Computed values

According to rev-vdW-DF2, MoOCl3* dissociation to MoOCl2* + Cl* on CH3/Mo(110) with 7.1 CH3 species/nm² (A = 1.12 nm²) (remark: the barrier may be too high, as the path starts above the reactants' lowest state; the saddle has no imaginary mode on a rigid slab; the layer rearranges into a higher form than its reference, and a lower one may exist; an earlier saddle may be higher) has a transition-state Mo–Cl bond length for the bond being broken of 3.36 Å, a net Bader charge of the adsorbate at the transition state of -1.74 e and a ZPE correction to the forward barrier of -0.01 eV.